- orthorhombic Ga3Au4Ag2 [Cmce]: r2SCAN n(Ga 4p) per atom summed over filled states 2.4, normalized first moment of the occupied Ga 4p projected density of states about EF -4.00 eV
- orthorhombic PdCdCsF6 [Imma]: r2SCAN n(F 2p) per atom summed over filled states 5.7, VBM-referenced center of mass of the occupied F 2p partial DOS -4.40 eV
- monoclinic CdCu2B2O6 [P21/c]: r2SCAN+U n(O 2p) per atom summed over filled states 5.1, VBM-referenced center of mass of the occupied O 2p partial DOS -3.63 eV
- monoclinic Sn3Pb2CaSe6 [C2/m]: r2SCAN+rVV10 n(Se 4p) per atom summed over filled states 4.7, VBM-referenced center of mass of the occupied Se 4p partial DOS -2.93 eV
- triclinic FeAgBrCl3 [P1]: r2SCAN+U+rVV10 n(Ag 4d) per atom summed over filled states 9.9, VBM-referenced center of mass of the occupied Ag 4d partial DOS -1.63 eV, n(Fe 3d) per atom summed over filled states 5.9, VBM-referenced center of mass of the occupied Fe 3d partial DOS -5.75 eV, n(Br 4p) per atom summed over filled states 5.5, VBM-referenced center of mass of the occupied Br 4p partial DOS -1.76 eV
- SrMg4Zn [Pmma]: r2SCAN n(Zn 3d) per atom summed over filled states 10, normalized first moment of the occupied Zn 3d projected density of states about EF -7.45 eV
- Ca7Ge6 [Pnma]: r2SCAN n(Ge 4s) per atom summed over filled states 1.6, normalized first moment of the occupied Ge 4s projected density of states about EF -7.89 eV, n(Ge 4p) per atom summed over filled states 3.8, normalized first moment of the occupied Ge 4p projected density of states about EF -1.72 eV
- Ag2HgGeSe2S2 [Fmm2]: r2SCAN+rVV10 n(Ge 4p) per atom summed over filled states 2.2, n(Se 4p) per atom summed over filled states 4.7, VBM-referenced center of mass of the occupied Se 4p partial DOS -2.92 eV, n(S 3p) per atom summed over filled states 4.8, VBM-referenced center of mass of the occupied S 3p partial DOS -3.38 eV